DFT results

Within PBE, the (112̄0) trigonal ordered In₀.₅Sc₀.₅N surface [#156] (d_slab = 5.3 Å) (remark: doubtful: it includes the strain energy of another functional's geometry) is found to have a surface energy of 1.52 J/m².